Calculated properties

formula	symmetry	case	method	remark	result
Re diffusion along the Σ11 (113)[1-10] symmetric tilt grain boundary in fcc Ir	-	-	r²SCAN	this method missed its lab check; not relaxed in its magnetic state	solute segregation energy from the preferred site in bulk iridium (negative for binding) -0.05 eV
Si	-	S on a lattice site next to N on a lattice site, charge 0, spin 1/2, about C3v symmetry, nucleus: Si with 1 N at 1.83 Å and 3 Si at 2.36 to 2.42 Å, 4.58 Å from the atom with the most spin, mean of 3 alike	HSE06	the cell is far too small for this state; sensitive to the k-mesh; rough, as it's sensitive to the k-mesh; the isotropic part lacks core polarization	isotropic ²⁹Si hyperfine parameter A_iso -5.02 MHz; ²⁹Si anisotropic HFCC A_aniso (A∥ = A_iso + 2A_aniso) -1.09 MHz
an O vacancy near the interface of amorphous Al2O3 on β-Ga2O3(-201)	-	0.8 Å into the β-Ga2O3 from interface 2, total charge +1, reaction: H in the O vacancy → the vacancy + H on a nearby anion	r2SCAN + transition-state theory with a kT/h prefactor	one path at one site in one model; not checked against measurements	log10 of the zero-point-energy-corrected forward reaction frequency in Hz (s⁻¹) at 125 °C -9.7; log10 of the zero-point-energy-corrected forward reaction frequency in Hz (s⁻¹) at 400 °C -0.2; base-10 logarithm of the reverse rate constant (s⁻¹) including zero-point energy at 125 °C -1.2; base-10 logarithm of the reverse rate constant (s⁻¹) including zero-point energy at 400 °C 4.8
anatase TiO2 co-doped with 1 Bi on Ti and 1 F on O sites per 16 formula units	-	lowest-energy configuration found, relaxed to zero stress, space group P1, parent anatase axes with a ≤ b, single domain at 0 K and constant strain	LDA	the same calculation in r2SCAN+rVV10 missed its lab check; functionals give different space groups; the cell is polar, so this may be a frozen ferroelectric's response	smallest eigenvalue of the static dielectric tensor 27.0; middle eigenvalue of ε_static 43.5; static dielectric constant κ along the highest-permittivity principal axis 91.3
surface reaction Ru(CO)5(a) → Ru(CO)4(a) + CO(a) on Al-terminated RuAl(100) with H preadsorbed at 16.1 atoms nm⁻²	-	simulation cell of 1.61 nm² in the surface plane	harmonic transition-state theory on RPBE//rev-vdW-DF2	any barrier to entering the layer is left out; may be too fast, as any rise to the separated fragments isn't counted	decadic logarithm of the reactive sticking coefficient at 300 °C in the absence of blocking by the layer -2.8
gaseous SOCl	-	name: chlorooxosulfur	binary-encounter-Bethe (BEB) theory on G0W0 levels//ωB97X-D3(BJ)	not checked against measurements	total ionisation cross section σ_ion for 70 eV electrons 7.89 Å²; total ionisation cross section σ_ion for 100 eV electrons 7.75 Å²; total ionisation cross section σ_ion for 200 eV electrons 6.21 Å²; total ionisation cross section σ_ion for 500 eV electrons 3.66 Å²; total ionisation cross section σ_ion for 1000 eV electrons 2.22 Å²
bimolecular gas-phase exchange CuI + Al(C2H5)3 → Cu(C2H5) + Al(C2H5)2I	-	-	collision-limit rate theory on ωB97M-V//ωB97X-D3(BJ)	not checked against measurements; no saddle was found, and the real rate may be far lower; the pair may be trapped as a complex	decadic logarithm of an upper limit on the reaction rate constant in cm³ per molecule per second at 100 °C in the high-pressure limit -12.4; decadic logarithm of an upper limit on the reaction rate constant in cm³ per molecule per second at 200 °C in the high-pressure limit -11.6; decadic logarithm of an upper limit on the reaction rate constant in cm³ per molecule per second at 300 °C in the high-pressure limit -11.0; decadic logarithm of an upper limit on the reaction rate constant in cm³ per molecule per second at 400 °C in the high-pressure limit -10.7
substitutional O on the N site near the interface of Al2O3 on GaN(0001)	-	1.1 Å into the GaN from interface 2 (N-face (000-1) GaN against Al2O3), site bonded to 1 Al + 3 Ga	HSE06	one site in one model; shallow levels aren't counted	q (E_VBM ≤ EF ≤ E_CBM, GaN) 1 e
reaction Al(CH3CH(CH2)CH3)2F* → Al(CH3CH(CH2)CH3)F* + CH3CH(CH2)CH3* on Al-terminated D023-ZrAl3(110)	-	-	rev-vdW-DF2	this method missed its lab check	transition-state energy relative to the adsorbed reactant 0.02 eV; ETS − E(gas-phase reactant) -1.76 eV
Sn diffusion along the Σ11 [1-10] symmetric tilt boundary with a (113) boundary plane in fcc Rh	-	-	RPBE	the same calculation in r2SCAN missed its lab check	Em of the Sn–vacancy complex on Rh sites, ∥ [1-10] 1.22 eV; Em of the Sn–vacancy complex on Rh sites, ∥ [33-2] 1.93 eV
O vacancy close to the SiO2/Al0.25Ga0.75N interface for the two polar orientations of Al0.25Ga0.75N	-	4.4 Å into the amorphous SiO2 from interface 1, the metal face, (0001), of Al0.25Ga0.75N against SiO2, at a site bonded to 2 Si, Fermi level at the VBM of Al0.25Ga0.75N, against O2 molecules	HSE06	one site in one model; not checked against measurements	formation energy (q = 0) 5.35 eV
Ga2O3 with an amorphous structure	-	O atom (bonded to 3 Ga at 1.86 to 1.92 Å), defect-free, melt-quenched sample 5	LAK on r2SCAN geometries	such values missed their lab check; a learned potential made the glass	C_Q(¹⁷O) 5.20 MHz
alpha-quartz SiO2	-	interstitial K atom next to Zr at the Si position, q = +1	r²SCAN	such values missed their lab check	O 1s binding energy shift relative to defect-free bulk in the initial-state approximation (single atom 3.1 Å from the defect centre) 0.96 eV; O 1s binding energy shift relative to defect-free bulk in the initial-state approximation (single atom 3.3 Å from the defect centre) 0.95 eV; Si 2p binding energy shift relative to defect-free bulk in the initial-state approximation (single atom 3.5 Å from the defect centre) 0.97 eV; O 1s binding energy shift relative to defect-free bulk in the initial-state approximation (single atom 3.6 Å from the defect centre) 0.42 eV; Si 2p binding energy shift relative to defect-free bulk in the initial-state approximation (single atom 3.6 Å from the defect centre) 1.12 eV; O 1s binding energy shift relative to defect-free bulk in the initial-state approximation (single atom 3.7 Å from the defect centre) 1.18 eV
monoclinic HfO2	-	N at the O position next to Mg at the Hf position, charge 0, spin 1/2, on the O site with 3 Hf at a mean 2.08 Å, about C1 symmetry, nucleus: O with 1 N at 1.37 Å, 1 Mg at 2.16 Å and 1 Hf at 2.19 Å, 1.37 Å from the atom with the most spin	HSE06	-	p-orbital spin population in the atom's PAW sphere 0.140 electrons
Al2Au	Fm-3m	freestanding (110) thin film (t = 1.7 nm), number of atomic layers N = 8	PBEsol + non-self-consistent spin-orbit coupling on rescaled r2SCAN geometries	-	density of states at the Fermi level 0.356 states/(eV atom)
gadolinium-doped Hf0.25Zr0.75O2 in the polar Pca2_1 phase, Gd on 6.25% of cation sites with compensating V_O on 1.56% of O sites	-	stress-free, single Zr23Hf7Gd2O63 special quasirandom structure, lowest-barrier path found without constraints for polarization reversal in 32 formula units	LDA	not checked against measurements	activation barrier for ferroelectric switching 28.7 meV per formula unit